Computed values

* MoF₄(ads) on hex. MoSi₂(10-11) (Si-term.): r2SCAN+rVV10//rev-vdW-DF2 (remark: the same calculation in rev-vdW-DF2 missed its lab check on binding energies; the surface itself rearranges) harmonic-oscillator adsorption free energy at 10 Pa, 200 °C -1.26 eV, harmonic-oscillator adsorption free energy at 10 Pa, 300 °C -0.94 eV, harmonic-oscillator adsorption free energy at 10 Pa, 400 °C -0.63 eV
* gas-phase reaction GaMe2(nBu) → GaMe2 + nBu: ωB97M-V//PBE0-D3(BJ) (remark: not checked against measurements) DH_298 (bond dissociation enthalpy) 301.5 kJ/mol, Gibbs free energy change of the reaction at 298 K and 1 bar 243 kJ/mol, Gibbs free energy change of the reaction at 500 K and 1 bar 202 kJ/mol, Gibbs free energy change of the reaction at 700 K and 1 bar 162 kJ/mol
* cubic PtAl (space group P2₁3), isolated 0.56 nm thick (111) slab, Pt-terminated upper face with the next Al layer 0.87 Å below the cut, dissimilar lower face, 8 atomic layers, I ∥ [1-21] at 300 K: PBEsol on rescaled r2SCAN geometries (remark: not checked against measurements) ballistic conductance per unit width at E − EF = -0.2 eV 3.54 G₀/nm, ballistic conductance per unit width at E − EF = -0.1 eV 3.82 G₀/nm, ballistic conductance per unit width at E − EF = +0.1 eV 2.40 G₀/nm, ballistic conductance per unit width at E − EF = +0.2 eV 2.55 G₀/nm
* a single Cu adatom on W(110) with Mg in a quarter of its top layer: transition-state theory on RPBE with r2SCAN+rVV10's prefactor (remark: not checked against measurements; the added element's arrangement is assumed) hop frequency per pathway in the easiest direction at 25 °C 4.7 s⁻¹, hop frequency per pathway in the easiest direction at 100 °C 1200 s⁻¹, hop frequency per pathway in the easiest direction at 250 °C 630000 s⁻¹, hop frequency per pathway in the easiest direction at 400 °C 2e+07 s⁻¹
* isolated system of one neutral aluminum atom and one neutral chlorine atom, lowest potential curve found, separated-atom asymptote set to zero: scalar-relativistic Hartree-Fock (remark: not checked against measurements) pair potential V(r) at r = 1.5 Å 4.143 eV, pair potential V(r) at r = 1.6 Å 0.774 eV, pair potential V(r) at r = 1.8 Å -2.680 eV
* a-Ga-Zn-O (cation ratio Ga:Zn = 2:1), Ga atom (neighbours O at 1.86, 1.88, 1.93 and 1.97 Å; nearest metal Ga at 2.77 Å; 2.04 Å from the defect) at an O vacancy (charge +1; the missing O was bonded to 2 Ga and 2 Zn; nearest metals Ga at 1.8 Å, Ga at 2.0 Å, Zn at 2.5 Å, Zn at 2.5 Å and Zn at 2.8 Å): HSE06 on r2SCAN geometries (remark: a learned potential made the glass; this form is never the stable one in HSE06) s-projected atomic spin population (PAW sphere) 0.036 electrons, p-orbital spin population in the atom's PAW sphere 0.038 electrons, net spin of d character in the atom's projector augmented-wave sphere 0.013 electrons
* InGaZnO₄ with an amorphous structure, In atom (bonded to 6 O; 2.51 Å from the defect) at interstitial H (charge -1; as a hydroxyl; nearest metals In at 2.5 Å, In at 2.5 Å, In at 2.6 Å, Zn at 2.9 Å and Ga at 3.1 Å): LAK on r2SCAN geometries (remark: such values missed their lab check, which had only other elements; a learned potential made the glass; metals trap two of the electrons, and in HSE06 such forms are almost never as stable as charge +1; includes a lasting rearrangement of the glass) nuclear quadrupole interaction constant C_Q(¹¹⁵In) 133 MHz
* m-ZrO₂(-111) hydroxylated with 4.5 bridging OH nm⁻², reaction Ru(tmm)(CO)3 → Ru(tmm)(CO)2* + CO (Ru(tmm)(CO)3 = tricarbonyl(trimethylenemethane)ruthenium) at a full inhibitor layer of butylphosphonic acid (bound by BuPO3H2 + OH* → PC4H10O3* + H2O; 4.5 per nm²), 1.33 nm² slab cell, gas phase at 10 Pa: transition-state theory on optB88-vdW//r2SCAN+rVV10 (remark: not checked against measurements; a surface atom is drawn up, over an unknown barrier; from a constrained structure, not a true saddle; the final products' energy is unknown; the reference layer relaxed to a lower form; with estimated vibrations) log10 of the net rate per site in s⁻¹ at 150 °C, ignoring competing reactions -97.6, log10 of the net rate per site in s⁻¹ at 250 °C, ignoring competing reactions -79.1, log10 of the net rate per site in s⁻¹ at 350 °C, ignoring competing reactions -66.5
* Co(CH₃CH(CH₃)NC(CH₂)NCH(CH₃)CH₃)* on Si-terminated CoSi₂(111): rev-vdW-DF2 Bader charge on the adsorbate (net) -1.97 e, work function change upon adsorption at one adsorbate per 1.49 nm² -1.05 eV, maximum harmonic vibrational wavenumber of the adsorbate 3039 cm⁻¹
* deprotonation of [InCl₃(H₂O)₃] to [InCl₃(OH)(H₂O)₂]⁻ and H⁺ in aqueous solution: ωB97M-V/SMD//B3LYP-D4 with 12 explicit outer waters (remark: this method missed its lab check; the method's mean absolute error on like measurements is 1.6 log units) pK_a at 25 °C 4.5, standard molar Gibbs energy of reaction at 25 °C 25.4 kJ/mol
* isolated system of one neutral cobalt atom and one neutral indium atom, spin-polarized (unrestricted), lowest state found: scalar-relativistic MP2 (remark: unlike r2SCAN's) N↑ − N↓ at 0.8 Å separation 0.00, N↑ − N↓ at 1.3 Å separation 2, N↑ − N↓ at 1.5 Å separation 0.00
* Mo(CH₂CHCHCH₂)₃* → Mo(CH₂CHCHCH₂)₂(CH₂CHCCH₂)* + H* on Mo(110): r2SCAN+rVV10//rev-vdW-DF2 (remark: this method puts whole depositions too far uphill) reaction energy E_rxn, non-interacting separate adsorbates -0.71 eV
* gas-phase dissociation GeF4(PH3)⁺ (in loosely held pieces) → GeF4⁺ + PH3: ωB97M-V//ωB97X-D3(BJ) (remark: not checked against measurements) E_diss at 0 K 5.12 eV
* orthorhombic ScPtZn (space group Cmcm), r²SCAN meta-GGA geometry, axes labelled b, c, a from longest to shortest: LAK + Boltzmann transport with a constant mean free path (remark: not checked against measurements) orbital magnetoresistance with the field perpendicular to the current (three-axis average, field × mean free path = 100 T nm) 1.4 %, orbital magnetoresistance with the field perpendicular to the current (three-axis average, field × mean free path = 1000 T nm) 34 %, orbital LMR at B × MFP = 100 T nm (mean of three axes) 0.70 %, orbital LMR at B × MFP = 1000 T nm (mean of three axes) 18 %
* Mo(OH)Cl₄ adspecies on the Si termination of Mo₃Si(110): rev-vdW-DF2 Bader charge on the adsorbate (net) -1.67 e, work function change upon adsorption at one adsorbate per 1.35 nm² 0.77 eV, maximum harmonic vibrational wavenumber of the adsorbate 3572 cm⁻¹
* amorphous In-Ga-Zn oxide (In:Ga:Zn = 5:1:3), Ga atom (bonded to 5 O; to 4 O without the defect; 3.51 Å from the defect) at interstitial H (charge -1; as a hydroxyl; nearest metals In at 2.5 Å, In at 2.6 Å, In at 2.6 Å, In at 2.7 Å and Zn at 3.4 Å): HSE06 on r2SCAN geometries (remark: such values missed their lab check; a learned potential made the glass; it may ionize in a larger cell; metals trap two of the electrons, and in HSE06 such forms are almost never as stable as charge +1; includes a lasting rearrangement of the glass) ⁷¹Ga quadrupole coupling C_Q (eQV_zz/h) -8.2 MHz
* AlN(0001) with θ(NH₂) = 0.75 and θ(NH₃) = 0.25 per top-layer Al atom, reaction N-H* + MoO2(acac)2 → N-MoO2(acac)* + Hacac (MoO2(acac)2 = bis(acetylacetonato)dioxomolybdenum), A = 1.00 nm² per cell: ωB97M-V//r2SCAN+rVV10 (remark: r2SCAN+rVV10 missed its lab check on barriers; a higher saddle may lie on the way; an unconfirmed saddle; crowded by its periodic images; the polar slab has an unscreened field) activation barrier from the adsorbed state 1.99 eV
* bare Mo(110) versus amorphous Ta2O5 with 4.7 OH per nm², initial uptake of tricarbonyl(cycloheptatriene)molybdenum with no inhibitor, precursor at 10 Pa: transition-state theory on optB88-vdW//r2SCAN+rVV10 (no better than guessing on published processes) (remark: r2SCAN+rVV10 missed its lab check on sticking probabilities; first steps on ideal surfaces, not a film's selectivity; one patch of a glass that a learned potential made; the limits are for a further step that takes 1 s or no time; the slab has a lower form; this approach missed its lab check on selectivity; uptake on Mo(110) may be too high) lower bound on the orders of magnitude by which uptake is faster on Mo(110) than on Ta₂O₅ at 150 °C 0.0, lower bound on the orders of magnitude by which uptake is faster on Mo(110) than on Ta₂O₅ at 250 °C 4.5, lower bound on the orders of magnitude by which uptake is faster on Mo(110) than on Ta₂O₅ at 350 °C 4.7, upper end of the range of log10(rate on Mo(110) / rate on Ta₂O₅) for uptake at 150 °C 7.7, upper end of the range of log10(rate on Mo(110) / rate on Ta₂O₅) for uptake at 250 °C 8.2, upper end of the range of log10(rate on Mo(110) / rate on Ta₂O₅) for uptake at 350 °C 7.9
* dissociation of adsorbed CH₂CNCH₂ into adsorbed CH₂CN and CH₂ on the Si-terminated NiSi₂(111) surface: harmonic transition-state theory on optB88-vdW//rev-vdW-DF2 (remark: the same calculation in rev-vdW-DF2 missed its lab check on barriers) log₁₀ of the forward rate constant kf (s⁻¹) at 200 °C 5.4, log₁₀ of the forward rate constant kf (s⁻¹) at 300 °C 7.0, log₁₀ of the forward rate constant kf (s⁻¹) at 400 °C 8.1, common logarithm of the rate constant of the back reaction in s⁻¹ per site, at 300 °C and unit coverages 5.3
* water molecule taken up intact or as two OH groups by an amorphous oxide of indium, gallium and zinc in the atomic ratio 2:1:3, at a site beside a void where it rests at charge 0 as two hydroxyls, with O bonded to Ga at 2.02 Å, In at 2.12 Å, and O bonded to Ga at 1.89 Å, Zn at 2.06 Å, In at 2.43 Å, Fermi level at the conduction band minimum, against water vapour: HSE06 (relaxed in HSE06) (remark: a learned potential made the glass; not checked against measurements, and a related check on crystals missed; without dispersion; one site in one model) E_form, charge state 0 -0.84 eV
* bare Ru(0001), reaction [C5H14NSi]* + Ru(EtCp)(dmpd) → dmpd* + [C5H14NSi]Ru(EtCp)* (Ru(EtCp)(dmpd) = (2,4-dimethylpentadienyl)(ethylcyclopentadienyl)ruthenium) at a full inhibitor layer of (dimethylamino)trimethylsilane (bound by SiMe3(NMe2) → SiC5H14N* + ½ H2; 1.9 per nm²), 1.57 nm² cell, gas at 10 Pa: transition-state theory on optB88-vdW//r2SCAN+rVV10 (remark: not checked against measurements; from a constrained structure, not a true saddle; with estimated vibrations) log10 of the rate constant from the adsorbed state in s⁻¹ at 250 °C -26.7
* silicon (100)-(2×1) with a single hydrogen on each dimer atom, after adsorbing 0.8 HCl per square nanometre, surface area of 1.18 nm² per cell: r2SCAN+rVV10 (remark: a rebuilt layer, which a real surface needn't reach; from a provisional projection) back-bond strength as mean ICOHP before modification, Si–Si bonds that stay intact at surface Si bonding to 1 added Cl -5.35 eV, bond-averaged ICOHP for intact back bonds from surface Si with 1 added Cl to neighboring Si, after modification -5.32 eV
* the gas-phase oxidative addition IrCl(CO)3 + NH3 → IrH(NH2)Cl(CO)3: r2SCAN-D4//ωB97X-D3(BJ) (remark: the same calculation in ωB97M-V missed its lab check on transition metals' reaction enthalpies) heat of reaction ΔH at 298 K 55.8 kJ/mol
* the gas-phase reaction Si(GeH3)(NMe2)3 → Si(NMe2)3 + GeH3: CCSD(T)//PBE0-D3(BJ) DH_298 (bond dissociation enthalpy) 315.9 kJ/mol
* iridium, diffusion of the Pd_Ir-Vac_Ir complex, path: the lowest for long-range travel: DFT (PBEsol) diffusion energy barrier 2.78 eV
* amorphous In-Ga-Zn oxide (In:Ga:Zn = 1:4:1), Zn atom (neighbours O at 1.92, 1.96, 2.03 and 2.28 Å; nearest metal Ga at 2.90 Å), defect-free, quenched sample 1: r2SCAN ΔSCF (remark: not checked against measurements; a learned potential made the glass) XPS chemical shift ΔEb of the Zn 2p level relative to its mean in the defect-free film 0.45 eV
* gas-phase dissociative electron attachment e⁻ + Ta(NtBu)Br → Ta(NtBu) + Br⁻: B2GP-PLYP-D3(BJ)//ωB97X-D3(BJ) (remark: not checked against measurements; a ground state's spin is unsure) 0 K thermochemical threshold energy 0.68 eV
* α-cristobalite SiO₂(101) surface with 4.9 single silanol groups per nm², band of the O-H stretch of weakly hydrogen-bonded OH bonded to Si (the lower in wavenumber of 2 such; one mode per cell) at the reacting site after the step O-H* + HfCl4 → O-HfCl3* + HCl, in-plane cell area of 1.6 nm²: DFT (PBEsol) (remark: not checked against measurements; the product may have lower forms) infrared intensity I⊥ (per cell, field perpendicular to the surface plane) 130 km/mol
* a-In-Zn-O (cation ratio In:Zn = 1:1), Zn atom (bonded to 4 O; to 5 O without the defect; 3.81 Å from the defect) at an O vacancy holding one H (charge +1; as H on metal; the missing O was bonded to 1 In and 3 Zn; nearest metals Zn at 1.7 Å, In at 2.2 Å, Zn at 2.4 Å, Zn at 2.5 Å and In at 3.3 Å): HSE06 on r2SCAN geometries (remark: such values missed their lab check; a learned potential made the glass) ⁶⁷Zn NMR quadrupolar coupling parameter C_Q 20.2 MHz
* bilayer of MoSSe (S-Mo-Se from the bottom) on WSe2 midway between AbA BcB and AbA CaC stacking, site letters run upward, cations lowercase and anions uppercase, layers constrained to equal in-plane lattice constants: r2SCAN+rVV10 (remark: not checked against measurements) ΔE relative to AbA BcB stacking 18.81 meV per unit cell, vdW gap d_vdW (atomic plane to atomic plane) 3.269 Å, dipole potential step (upper vacuum relative to lower vacuum) 623.3 mV
* monoclinic HfO2 (space group P21/c), In on Hf's site next to a vacancy of O, charge -2, spin 1/2, on the O site with 3 Hf at a mean 2.08 Å, about C1 symmetry, nucleus: Hf with 7 O at 2.08 to 2.23 Å, 3.33 Å from the atom with the most spin: r2SCAN on HSE06 geometries spin-up minus spin-down electron count in the atom's Voronoi cell 0.094 electrons
* an isolated pair of neutral Cd atoms, lowest electronic state found, head-on collision, by centre-of-mass energy: scalar-relativistic CCSD(T) (remark: not checked against measurements) minimum internuclear distance at a collision energy of 1 eV 2.401 Å, minimum internuclear distance at a collision energy of 3 eV 2.110 Å, minimum internuclear distance at a collision energy of 10 eV 1.800 Å, minimum internuclear distance at a collision energy of 30 eV 1.528 Å, minimum internuclear distance at a collision energy of 100 eV 1.237 Å